When a single Co adatom on monolayer h-BN is calculated with r²SCAN+rVV10, the shortest distance to an B atom at the most stable adsorption site is 2.34 angstrom, the z$_{ad}$ − z$_{top}$(clean) at the lowest-energy site is 1.80 angstrom, the q$_{Bader}$ at the most stable adsorption site is 0.12 e and the absolute value of the Hirshfeld-projected spin moment on the adatom, most stable site is 2.78 μB.